DFT results

When Ru substituting for Ni in BaNiO3 in P63mc (1 in 6) is calculated with mTASK, the net spin moment of the cell is 2 μB and the largest spin moment on one atom is 1.727 μB.
We ran DFT-LDA on the FeCo5Al6(010) surface in Cmmm (slab thickness = 18.0 Å) (remark: doubtful: it includes the strain energy of another functional's geometry) and found that its surface energy is 2.7 J/m2.
When the LaCo2Ga5(010) surface in Immm (slab thickness = 13.7 Å) is calculated with HSE06 hybrid DFT (remark: doubtful: it includes the strain energy of another functional's geometry), the surface energy is 1.3 J/m2.
When the Li2UN2(11-20) surface in P-3m1 (slab thickness = 8.6 Å) is calculated with HSE06 hybrid DFT, the largest spin moment on one atom is 1.705 μB.